| Compound | Symmetry | Functional | Result |
|---|---|---|---|
| Ga3Au3Hf2 | Amm2 | RPBE | formation enthalpy -0.35 eV per atom |
| Mo3Zr3C2N4 | P-3m1 | PBEsol | lowest q = 0 optical phonon frequency ν_opt (minus sign if imaginary) -93.58 1/cm |